DFT results

O vacancy near the amorphous SiO₂/amorphous InGaZnO₄ interface, distance to interface 1 = 5.4 Å, in a-InGaZnO₄, nearest neighbors 2 × Ga, 1 × In, 1 × Zn
functional: r2SCAN meta-GGA
remark: one site in one model; one charge is only metastable; the glass itself may hold the carrier; not converged with the cell's size; a lower structure may be missing; the same calculation in HSE06 missed its lab check
transition level above valence band of amorphous InGaZnO4 (+2/0): 2.19 eV

4H-SiC in P63mc, P on Si's site next to a vacancy of C, in its lowest form at each charge
functional: HSE06 hybrid DFT
remark: not checked against measurements
relaxation volume (charge 0): -2.4 Å³
slope of the formation energy with tensile biaxial strain in the (001) plane (charge 0): 249 meV/%
slope of the formation energy with tensile strain under uniaxial stress along [100] (charge 0, minimum over orientations): 48 meV/%
slope of the formation energy with tensile strain under uniaxial stress along [100] (charge 0, maximum over orientations): 200 meV/%

SiO₂ (amorphous, Si-CH₃ coverage 4.1 nm⁻²), etch step (*O)3Si(CH3) + HCl(g) → (*O)3SiCl + CH4(g) (HCl replacing CH3), reacting Si initially has nearest neighbors O at 1.62, 1.64 and 1.67 Å and C at 1.85 Å and loses its bond to the one at 1.85 Å, 1.45 nm² cell
functional: transition-state theory on rev-vdW-DF2//r2SCAN+rVV10
remark: r2SCAN+rVV10 missed its lab check on barriers; may include the release of crowding strain; one patch of a glass that a learned potential made; one site of one small amorphous model
log10 of the rate of crossing the barrier in s⁻¹ (from the gas at 1 Torr, per free site, 25 °C): -24.1
log10 of the rate of crossing the barrier in s⁻¹ (from the gas at 1 Torr, per free site, 250 °C): -12.7
log10 of the rate of crossing the barrier in s⁻¹ (from the gas at 1 Torr, per free site, 600 °C): -6.5
log10 of the rate constant of crossing the barrier in s⁻¹ (from the adsorbed state, 25 °C): -19.5
log10 of the rate constant of crossing the barrier in s⁻¹ (from the adsorbed state, 250 °C): -6.2
log10 of the rate constant of crossing the barrier in s⁻¹ (from the adsorbed state, 600 °C): 0.9

C(ads) on the (Co,Si)-terminated (110) face of CoSi₂, C areal density 1.2 nm⁻², minimum-energy site
functional: rev-vdW-DF2
largest displacement of a host atom: 0.35 Å
strain energy of the host lattice: 0.43 eV

hexagonal aluminium nitride in P6₃mc, WZ structure, constant hydrostatic P = 8 GPa, (0001)[11̄00] shear loading, other σ_ij relaxed, stress and strain referenced to the unsheared crystal at P
functional: r2SCAN meta-GGA
distance between the Al-N neighbours that the load stretches most (at 17.5% shear strain): 1.912 Å
distance between the Al-N neighbours that the load stretches most (at 21% shear strain): 1.922 Å
distance between the Al-N neighbours that the load stretches most (at 24.5% shear strain): 1.929 Å
distance between the Al-N neighbours that the load stretches most (at 28% shear strain): 1.933 Å
distance between the Al-N neighbours that the load stretches most (at 31.5% shear strain): 1.932 Å

Gd-doped tetragonal (P42/nmc) ZrO₂ with Gd on 6.25% of cation sites and compensating vacancies on 1.56% of O sites, polar-phase (111) in-plane lattice, ε_∥ = +1%, this phase in its lowest-energy epitaxial orientation, single quasirandom Zr₃₀Gd₂O₆₃ supercell
functional: r2SCAN meta-GGA
remark: not checked against measurements; the tetragonal cell is distorted, and is tetragonal only on average
mean optical permittivity: 4.97

tetragonal (P42/nmc) Hf0.75Zr0.25O2 with uncompensated vacancies on 3.12% of the O sites, stress-free, one quasi-random Hf24Zr8O62 cell
functional: r2SCAN+rVV10
volume per cation site: 32.97 Å³

reaction CpH* → (Cp)* + H* on Si-terminated MnP-type RhSi(011) (axes b < a < c)
functional: r2SCAN+rVV10//rev-vdW-DF2
remark: not checked against measurements
reaction energy (each species adsorbed separately): 0.51 eV